[r²SCAN] triclinic CoPt4Cu5 (P-1, no. 2): average Bader volume of Co = 10.2 Å³, average Bader volume of Pt = 17.2 Å³, average Bader volume of Cu = 10.5 Å³
[r²SCAN] orthorhombic Sc4CoPt3 (Pmmm, no. 47): average Bader volume of Sc = 10.3 Å³, average Bader volume of Co = 20.0 Å³, average Bader volume of Pt = 25.7 Å³
[r²SCAN] tetragonal CaMgAg2 (P4/mmm, no. 123): average Bader volume of Ca = 14.8 Å³, average Bader volume of Mg = 7.0 Å³, average Bader volume of Ag = 32.2 Å³
[r²SCAN] tetragonal Y5Pd2Bi (I4/mcm, no. 140): average Bader volume of Y = 19.3 Å³, average Bader volume of Pd = 33.3 Å³, average Bader volume of Bi = 44.8 Å³